1. ZrPtS2Se2 in P-3m1, trigonal, +4.5% shear strain between [1-100] and [11-20]: PBE+D3(BJ) mean distance to the nearest neighbour 2.517 Å, shortest distance from Se to its first shell of neighbours 2.479 Å, longest distance from Se to its first shell of neighbours 2.690 Å
2. Pb3GeO4 in Cm, monoclinic, on the lattice of Sn3GeO4: rev-vdW-DF2 mean distance to the nearest neighbour 2.149 Å, mean distance from the Pb site to its 4 nearest neighbours 2.372 Å
3. TbCoGa5 intermetallic in P4/mmm, tetragonal, +3.6% biaxial strain in the (100) plane, other dimensions held: GGA-PBE mean distance to the nearest neighbour 2.672 Å, shortest distance from Co to its first shell of neighbours 2.496 Å, longest distance from Co to its first shell of neighbours 2.559 Å
4. MoReS4, sheet, +3% biaxial strain in its plane: r²SCAN mean distance to the nearest neighbour 2.390 Å, height between the outermost atoms 3.048 Å, shortest distance from Mo to its first shell of neighbours 2.409 Å, longest distance from Mo to its first shell of neighbours 2.449 Å
5. TaNb2CO2 in Cm, +1.5% uniaxial strain along [010], other dimensions held: GGA-PBE mean distance to the nearest neighbour 2.241 Å, shortest distance from C to its first shell of neighbours 2.224 Å, longest distance from C to its first shell of neighbours 2.297 Å
6. ZrCrN2 (zirconium chromium nitride) in P4/mmm, tetragonal, +2.25% biaxial strain in the (001) plane, other dimensions held: GGA-PBEsol mean distance to the nearest neighbour 2.174 Å, shortest distance from N to its first shell of neighbours 2.174 Å, longest distance from N to its first shell of neighbours 2.246 Å
7. ordered Zr0.5Ti0.5N in R-3m, rhombohedral, +2% biaxial strain in the (0001) plane, other dimensions held: GGA-PBEsol mean distance to the nearest neighbour 2.204 Å, shortest distance from Zr to its first shell of neighbours 2.268 Å, longest distance from Zr to its first shell of neighbours 2.268 Å
8. GeSb2SeTe3, sheet, -0.5% biaxial strain in its plane: GGA-PBEsol mean distance to the nearest neighbour 2.880 Å, height between the outermost atoms 10.88 Å, shortest distance from Sb to its first shell of neighbours 2.759 Å, longest distance from Sb to its first shell of neighbours 3.117 Å
9. In2GeSiO7 in Cm, monoclinic, -3% biaxial strain in the (001) plane, other dimensions held: GGA-PBEsol mean distance to the nearest neighbour 1.757 Å, shortest distance from In to its first shell of neighbours 2.042 Å, longest distance from In to its first shell of neighbours 2.261 Å
10. alpha-Si3N4 in P31c, +1% biaxial strain in the (11-20) plane, other dimensions held: GGA-PBEsol mean distance to the nearest neighbour 1.742 Å, shortest distance from N to its first shell of neighbours 1.737 Å, longest distance from N to its first shell of neighbours 1.765 Å
11. VWO5 in I4mm, on the lattice of HfWO5: GGA-PBEsol mean distance to the nearest neighbour 1.907 Å, mean distance from the V site to its 5 nearest neighbours 1.939 Å
12. MoO3 in Pna21, +2.25% shear strain between [001] and [010]: DFT-LDA mean distance to the nearest neighbour 1.770 Å, shortest distance from Mo to its first shell of neighbours 1.742 Å, longest distance from Mo to its first shell of neighbours 2.142 Å